First-principles data

With r2SCAN+SOC, we obtain for a neutral Ta interstitial in TaRu3B in Pm-3m (40-atom cell) a D(E) averaged from about 0.4 eV below to about 0.4 eV above E_F of 0.352 states/eV per atom.